Calculated properties

Formula & Space group & System & Method & Remark & Result \\
\hline
chromium nickel fluoride (CrNiF6) & R-3, No. 148 & - & DFT-PBEsol & without LO-TO splitting & ω_max(Γ) 561 cm⁻¹ \\
AuTaF6 & P42/mcm & - & DFT-PBEsol & - & one-third of the trace of the high-frequency dielectric tensor 3.023; directionally averaged long-wavelength refractive index 1.739; birefringence (ne − no) -0.009; lowest zone-centre optic mode frequency (negative when imaginary) -27.19 cm⁻¹ \\
Sc3GeS2 & P-3m1, No. 164 & - & PET-OMAD-S (machine-learned potential) & - & heat of formation -1.64 eV per atom \\
Ti2TaW5 & C2/m & - & RPA@r2SCAN & doubtful: it includes the strain energy of another functional's geometry & ΔH_mix relative to TiW3 (Immm) and TiTa3 (Immm) 10.71 meV per atom \\
Ca3PbTe2Br4 & Pm, No. 6 & - & DFT-r2SCAN & doubtful: it includes the strain energy of another functional's geometry & heat of formation -1.88 eV per atom \\
cesium tin hydride (CsSnH) & P2_1/m, No. 11 & - & TASK & - & conduction-band effective mass 0.25 mₑ \\
Mg2SrBr6 & P-62m & - & DFT-PBEsol & - & lowest zone-centre optic mode frequency (negative when imaginary) -170.7 cm⁻¹; one-third of the trace of the high-frequency dielectric tensor 4.350; directionally averaged long-wavelength refractive index 2.086; birefringence (ne − no) 0.031 \\
V2WRu intermetallic & Fm-3m, No. 225 & pressure: 3 GPa & DFT (LDA) & - & lowest zone-centre optic mode frequency (negative when imaginary) 210.4 cm⁻¹ \\
gallium yttrium nitride (Ga2Y3N5) & R3m, No. 160 & - & DFT-r2SCAN & - & lowest zone-centre optic mode frequency (negative when imaginary) 28.88 cm⁻¹; one-third of the trace of the high-frequency dielectric tensor 6.701; directionally averaged long-wavelength refractive index 2.589 \\
manganese cobalt phosphide (MnCoP4) & P2/m, No. 10 & using the MnRuP4 cell parameters & DFT-HSE06 & - & net magnetic moment μ 0.21 μ_B/atom \\
Hg3ZnS2Te2 & Pmm2 & - & DFT-PBEsol & without LO-TO splitting & ω_max(Γ) 252 cm⁻¹ \\
Ga3AlP2As2 & Fmm2, No. 42 & applied [010]–[001] shear of +5.4% & DFT-PBEsol & without LO-TO splitting & ω_max(Γ) 420 cm⁻¹ \\